Calculated properties

* trigonal Ba2P in P-3m1, no. 164: r2SCAN+rVV10 enthalpy of formation -1.02 eV per atom
* (010)-oriented monoclinic FeMnBaF7 surface in P21/c, no. 14, F termination above F, from the bulk band edges: r2SCAN+U EA 4.47 eV
* KNaLaNbO5 in P4/nmm, F on O's site, site 8j at 0.02 0.02 0.68: r2SCAN with HSE06 band edges (remark: further charges may be stable) number of unpaired electrons (q = +1) 0.00, number of unpaired electrons (q = 0) 1
* half-Heusler TiPtGe in F-43m, Ge vacancy, in the growth that favours it most: r2SCAN with HSE06 band edges (remark: further charges may be stable) formation energy in the +1 charge state with the Fermi level at the valence band maximum 2.80 eV, formation energy in the 0 charge state with the Fermi level at the valence band maximum 3.35 eV, formation energy in the -1 charge state with the Fermi level at the valence band maximum 3.95 eV, formation energy in the -2 charge state with the Fermi level at the valence band maximum 4.88 eV, formation energy in the -3 charge state with the Fermi level at the valence band maximum 5.94 eV, formation energy in the -4 charge state with the Fermi level at the valence band maximum 7.11 eV